First-principles data

PET-OMat-S (machine-learned potential) gives TaNbCN in #25 an energy of formation of -0.8 eV per atom.

PBE predicts that ScInAlN3 in P3m1 has an energy of formation of -0.8 eV per atom.

PET-OMAD-S+D3(BJ) (machine-learned potential) predicts that NaTaS3 in R3c has an energy of formation of -1.1 eV per atom.

PBE predicts that Cd2Sn2S2TeSe in #25 has an energy of formation of -0.4 eV per atom.